DFT results

Within DFT (PBE), cubic Ni₃Al (Fm3̄m) (remark: without LO-TO splitting) is found to have a highest-frequency Γ mode without LO–TO splitting of 317 cm-1.